According to TASK, a near-interface V_O–F complex for SiO2 on Si0.75Ge0.25(001) pseudomorphically strained to Si (0.3 Å into the Si0.75Ge0.25 from interface 1) (remark: one site in one model; a metastable level in HSE06; the same calculation in HSE06 missed its lab check) has a thermodynamic charge-state transition energy (+1/0) from the valence band top of Si0.75Ge0.25 of 0.44 eV and a thermodynamic charge-state transition energy (0/-1) from the valence band top of Si0.75Ge0.25 of 0.27 eV.

According to CCSD(T)//ωB97X-D3(BJ), the gas-phase protolysis Ta(CH3)3Cl2 + CH3CH2OH → Ta(CH3CH2O)(CH3)3Cl + HCl (remark: the same calculation in ωB97M-V missed its lab check on transition metals' reaction enthalpies) has an enthalpy change of the reaction at 298 K of -24.3 kJ mol⁻¹.

According to r2SCAN, an O atom (bonded to 2 Ga and 1 Zn; 3.22 Å from the defect) at an O vacancy holding two H (charge 0; as two H on metals; the missing O was bonded to 2 Ga and 1 Zn; nearest metals Ga at 1.8 Å, Zn at 2.0 Å, Zn at 3.0 Å, Zn at 3.1 Å and Ga at 3.2 Å) in amorphous Ga-Zn oxide (Ga:Zn = 1:1) (remark: such values missed their lab check; a learned potential made the glass; includes a lasting rearrangement of the glass) has a C_Q (e²qQ/h) of ¹⁷O of 4.73 MHz and a quadrupolar asymmetry of 0.81.

According to r2SCAN-D4/SMD//B3LYP-D4 with no outer waters, the aqueous conversion of [MoOF(OH)3(H2O)]⁻ (distorted octahedral, doublet) to [MoOF(OH)3]⁻ (square pyramidal, doublet) (balanced by liquid water) (remark: not checked against measurements) has a standard free energy change ΔG° at 25 °C of -15.8 kJ mol⁻¹.

At the PBEsol level, the band of the Si-O stretch of OH bonded to Hf and Si (one mode per cell) at the reacting site before the step O-HfCl3* + HCOOH → O-HfCl2(O2CH)* + HCl (earlier: HfCl4 binds at O-H and loses Cl as HCl) on hydroxylated α-cristobalite SiO2(101) (single silanols, 4.9 OH/nm²) (1.6 nm² cell) (remark: not checked against measurements; less sure, as it couples to atoms that were held; rough, from few k-points) shows an absolute IR intensity A per cell (E ∥ surface, both directions summed) of 440 km/mol.

At the DD-PBE0 on r2SCAN geometries level, an extra Rh atom in amorphous SiOₓ with x = 1.5 (charge +3, Fermi level at mid-gap, mean over cells' lowest sites) (remark: not checked against measurements; the glass is a bond-switching model; the glass settled further in some cells) shows an E_sol (ref. free Rh atom) of 2.71 eV.

At the ωB97M-V/SMD//B3LYP-D4 with no outer waters and a literature proton hydration energy level, the aqueous equilibrium [Pb(C2H7O7P2)(H2O)4]⁺ ⇌ [Pb(C2H6O7P2)(H2O)3] + H2O + H⁺ (ligand, in any protonation state: 1-hydroxyethane-1,1-diphosphonate) (remark: this method missed its lab check; the method's mean absolute error on like measurements is 4.1 log units) shows a −log₁₀ K_a (T = 25 °C) of -4.2 and a Δ_rG⦵(25 °C) of -24.0 kJ mol⁻¹.

According to r2SCAN with a full core hole, an O atom (neighbours Ga at 1.96 Å (which has 4 O), In at 2.21 Å (5 O), In at 2.21 Å (5 O), In at 2.23 Å (6 O)) in amorphous InGaZnO4 of low density (5.53 g/cm³) (defect-free, quenched sample 8, 1 eV broadening, energy scale calibrated to ZnO's measured peak) (remark: such values missed their lab check; a learned potential made the glass) has a rising-edge energy at 0.25 Mb in the O K-edge absorption spectrum of 531.97 eV, an E_centroid (O K-edge XAS, 528–548 eV) of 538.41 eV, a photon energy of the 1st of 3 absorption maxima at the oxygen K edge of 533.8 eV, an O K-edge absorption peak energy (2nd of 3 peaks) of 537.1 eV and an oxygen K-edge NEXAFS peak position (3rd peak out of 3) of 546.7 eV.

According to harmonic transition-state theory on r2SCAN+rVV10//rev-vdW-DF2, the decomposition of CCCHCCC* to CCHCC* + C2* on the (110) face of IrAl terminated by both aluminum and iridium and carrying 15.6 Al adatoms per square nanometer (1.02 nm² cell) (remark: the same calculation in rev-vdW-DF2 missed its lab check on clean surfaces' barriers; the surface itself rearranges; an adsorbed state may be short-lived; the barrier may be too high, as the path starts above the reactants' lowest state) has a log10 of the rate constant of the forward reaction in s⁻¹ at 200 °C of -3.6, a log10 of the rate constant of the forward reaction in s⁻¹ at 300 °C of -0.6, a log10 of the rate constant of the forward reaction in s⁻¹ at 400 °C of 1.5 and a log10 of the reverse rate constant in s⁻¹ at 300 °C, per site at unit coverages of -1.5.

According to PBEsol (partly with r2SCAN force constants) + T-matrix and Boltzmann transport, Cu on Si's site in 3C-SiC (F-43m) (charge -1, 2 unpaired electrons, no free-carrier scattering, 1e20 defects/cm³) (remark: the same calculation in r2SCAN missed its lab check on dopants that give free carriers; leaves out scattering by the defect's spin or reorientation; may not be converged in the phonon mesh; rough, as its electronic state depends on the k-points; sensitive to a small gap between the defect's levels) has a lattice thermal conductivity κ_L at 300 K in the mass-only approximation for defect scattering of 275 W m-1 K-1.

According to HSE06, an O vacancy with added S near the interface of amorphous SiO2 on amorphous InGaZnO4 (5.6 Å into the amorphous SiO2 from interface 1) (remark: one site in one model; a lower state of another sort isn't counted; includes a wider rearrangement of the stack; not checked against measurements) has a S binding energy at fixed charge state q = +2 (free-atom reference, positive = bound) of 1.22 eV and a detachment energy of sulfur as a free atom when the Fermi level lies at the valence band edge of amorphous InGaZnO4 of 1.22 eV.

At the r2SCAN level, an O atom (bonded to 3 Ga; 2.59 Å from the defect) at interstitial H (charge +1; as a hydroxyl; nearest metals Ga at 2.4 Å, Ga at 2.5 Å, Ga at 2.5 Å, Ga at 2.6 Å and Ga at 3.0 Å) in amorphous form of Ga2O3 (remark: such values missed their lab check; a learned potential made the glass) shows a C_Q (e²qQ/h) of ¹⁷O of 5.67 MHz and a quadrupolar asymmetry of 0.30.

At the DD-PBE0 on HSE06 geometries level, Pb on Ga's site in wurtzite GaN (P63mc) (charge 0, spin 1/2, about C3v symmetry, nucleus: Ga with 4 N at 1.95 to 1.96 Å, 2.92 Å from the atom with the most spin) shows a ⁶⁹Ga nuclear quadrupole coupling eQV_zz/h of 5.13 MHz and an atomic spin population (Voronoi partitioning) of 0.002 electrons.

At the r2SCAN level, the (Al_La + Hf_La) complex in hexagonal La2O3 (P-3m1, no. 164) (charge -1, atom: Al with 4 O at 1.77 to 1.84 Å, 1 Hf at 3.14 Å and 2 La at 3.23 Å, part of the defect) shows a ground-state partial charge on aluminum from Bader analysis of 2.44 e.

According to PW6B95-D3(BJ)//ωB97X-D3(BJ), the gas-phase protolysis SnCl2F2 + HF → SnClF3 + HCl has an enthalpy change of the reaction at 298 K of 35.9 kJ mol⁻¹.

At the r2SCAN on HSE06 geometries level, the (Zr_Y + Zr_Y) complex in cubic Y2O3 (charge -1, spin 1/2, on the Y site with 6 O at a mean 2.28 Å and the Y site with 6 O at a mean 2.28 Å, about C1 symmetry, nucleus: Zr with 6 O at 2.16 to 2.26 Å, part of the defect and with the most spin) (remark: not checked against measurements) shows a ⁹¹Zr nuclear quadrupole coupling constant (NQCC) of -34.0 MHz.

According to DD-r2SCAN, Co_Al in AlN (net spin 5 μB at charge +1 and 4 μB at charge 0) (remark: such values missed their lab check) has a photon energy of vertical emission on electron capture at charge +1, if radiative of 5.10 eV, a vertical electron photoionization energy of the defect in charge state 0 of 6.22 eV, a vertical emission energy for recombination of a valence band hole with the defect in charge state 0 of 0.43 eV and a vertical photoionization energy for hole emission from charge state +1 of 1.55 eV.

At the r2SCAN-D4//ωB97X-D3(BJ) level, the bimolecular gas-phase O-transfer step from Pt(CH2CHCH2)2 + N2O to PtO(CH2CHCH2)2 + N2 (remark: the same calculation in ωB97M-V missed its lab check on activation energies; a far lower saddle may exist) shows an enthalpy of activation at 298 K (singlet pathway, from separated reactants) of 184.1 kJ mol⁻¹.

According to HSE06, Ba on Si's site in ZrSiO4 (I41/amd) has a minimum Ba–O interatomic distance in charge state -2 of 2.27 Å and a magnitude of the Ba displacement from its lattice site for defect charge -2 of 0.96 Å.

According to B3LYP-D4/C-PCM, the first intermediate in the aqueous cleavage of the Si-N bond of Si(NHSiH3)(NH2)2-NH2 (a cluster model of silicon nitride) by H3PO4 with H3O⁺ (3 further explicit waters, etchant at 1 mol/L, its parts already together, associative path; at this point: adduct) has a Si–N distance to the leaving group of 1.732 Å, a silicon–oxygen distance in the new bond of 1.688 Å and an angle subtended at the central atom by the added group and the leaving group of 118 °.

At the HSE06 level, the (Ga_Al + V_Al) complex in α-Al2O3 (charge 0, spin 3/2, about C1 symmetry, nucleus: Al with 6 O at 1.82 to 1.98 Å, 4.69 Å from the atom with the most spin, mean of 2 alike) (remark: a state with opposed spins is lower; the ground state is unsure) shows a ²⁷Al C_Q of 3.18 MHz, a η_EFG of 0.71, an atomic spin population (Voronoi partitioning) of -0.006 electrons, a s contribution to the site's PAW-sphere spin magnetisation of -0.003 electrons and an atomic p spin population ρ_p (PAW sphere) of -0.004 electrons.

At the collision-limit rate theory on r2SCAN-D4//ωB97X-D3(BJ) level, gas-phase ligand exchange between ZrF4 and TiCl4 to form ZrClF3 and TiCl3F (remark: not checked against measurements; no saddle was found, and the real rate may be far lower) shows an upper-bound log₁₀[k_∞(100 °C)/(cm³ molec⁻¹ s⁻¹)] of -9.6, an upper-bound log₁₀[k_∞(200 °C)/(cm³ molec⁻¹ s⁻¹)] of -9.6, an upper-bound log₁₀[k_∞(300 °C)/(cm³ molec⁻¹ s⁻¹)] of -9.6 and an upper-bound log₁₀[k_∞(400 °C)/(cm³ molec⁻¹ s⁻¹)] of -9.5.

According to optB88-vdW//rev-vdW-DF2, RuF5 on Al-terminated RuAl(100) with 2.8 preadsorbed CH3CH(CH2)CH3 per nm² (1.07 nm² cell) (remark: the same calculation in rev-vdW-DF2 missed its lab check on clean surfaces; it may split as it lands) has an adsorbate binding energy (negative = attractive) of -8.88 eV and a change in E_ads with respect to the pristine surface (positive = less strongly bound) of 0.32 eV.

At the rev-vdW-DF2 level, CH3CH2CH(ads) → CH3CH2C(ads) + H(ads) on Al-terminated D023-ZrAl3(110) (remark: this method missed its lab check) shows a forward activation barrier from the adsorbed reactant of 1.12 eV.

At the r2SCAN molecular dynamics level, one impact of a neutral 50 eV Ar atom on Ru(0001) without adsorbates (incident along the normal, aimed at a point 0.1 Å from the middle of the widest gap between the top atoms, on a line that passes 1.46 Å from Ru at the top and 1.58 Å from Ru at the top, slab at 0 K, depths below the host's highest atom, negative above it) (remark: one trajectory, not a mean) shows a change in potential energy ΔU at t = 0.8 fs of -0.03 eV, a change in potential energy ΔU at t = 5 fs of 0.01 eV, a change in potential energy ΔU at t = 9.2 fs of 0.35 eV, a change in potential energy ΔU at t = 13.4 fs of 1.77 eV, a change in potential energy ΔU at t = 17.8 fs of 6.70 eV and a change in potential energy ΔU at t = 22.6 fs of 19.70 eV.

According to PBEsol on r2SCAN geometries, Rh diffusion via vacancies in orthorhombic RhSi (Pnma, no. 62) (self-diffusion, axes b < a < c) (remark: not checked against measurements; activation energies built on it missed their lab check) has a migration barrier within the (001) plane of 2.85 eV and an upper limit on the migration energy for diffusion in all three dimensions of 3.37 eV.

According to r2SCAN+rVV10, the ligand transfer F* + CH3COOH → CH3COO* + HF, which hands CH3COO to a top Hf atom (originally bonded to 5 F and 3 O) on surface-fluorinated monoclinic HfO2(-111) (F coverage: 18.3 atoms/nm²) (1.31 nm² cell) (remark: not checked against measurements; includes a rearrangement after desorption; other bonds change too; the ligand ends on another atom; the starting site has a lower form; the surface is metastable, as it has a lower form) has an E_des(product) of 0.04 eV.

At the RPBE level, W substituting for Ti at the coincidence interface of C54 TiSi2(001) with bcc Ta(110) (one solute atom per 1.18 nm², matched at 6:15 surface cells, rotated by 10.7°, Ta strained by 1.6% and 0.2%, with a the shortest axis and c the longest) (remark: not checked against measurements; an idealized interface, with no sites tried inside the Ta) shows a lowest segregation energy, referenced to a substitutional site in bulk TiSi2 (negative values favour segregation) of -0.10 eV.

At the r2SCAN+rVV10 level, Sb_Te in CdTe shows an unpaired electron number in the q = 0 state of 1 and an unpaired electron number in the q = -1 state of 0.0.

At the r2SCAN+rVV10 level, the band of the N-C stretch of C bonded to two C and N (mixed with the C-C stretch of CH bonded to two C; one mode per cell) at the reacting site after the step aniline → NHPh* + H* (aniline dissociates at a bond to H) on uncovered (111) face of copper (0.9 nm² cell) (remark: the product may have lower forms) shows a ⟨d⟩ of the stretching bonds of 1.404 Å, a bond-projected interatomic force constant in Cartesian coordinates of 23.3 eV/Å² and a contrib. of named motion to band of 51 %.

At the r2SCAN+rVV10 level, the removal of one surface atom as NO(g) on initially bare ZrN(100), after adsorbing 2.4 O per nm² (0.84 nm² cell) (remark: not checked against measurements; a rebuilt layer, which a real surface needn't reach; an upper bound) shows an energy cost of removal at the easiest site found, with any ligands abstracted from the surface of 6.47 eV.

At the r2SCAN with semicore states level, an In atom (bonded to 6 O at 2.12 to 2.43 Å) in amorphous In-Ga-Zn-O (In:Ga:Zn = 10:1:1) (defect-free, quenched sample 5) (remark: such values missed their lab check, which had only other elements; a learned potential made the glass; the sign means little, as η is near 1) shows a ¹¹⁵In C_Q of -214 MHz.